Crystal & Symmetry & Case & Functional & Isotropic average of κ$_{ph}$ (300 K, r²SCAN+U including dispersion interactions) [W m-1 K-1] & Lowest directional κ$_L$ at room temperature (r2SCAN+U, phonon BTE) [W m-1 K-1] & Lattice thermal conductivity anisotropy κ$_{max}$/κ$_{min}$ at room temperature (r2SCAN+U, BTE) & r2SCAN+U BTE mode-averaged phonon linewidth normalized by frequency at room temperature [%] & Relative contribution of phonon coherences to the lattice thermal conductivity at room temperature (BTE, r2SCAN+U) [%] \\
\hline
Ti$_2$GeO$_6$ & P4$_2$/mnm & temperature: 300 & Boltzmann equation in r²SCAN+U+rVV10 & 9.9 & 9.34 & 1.18 & 3.02 & 9.39 \\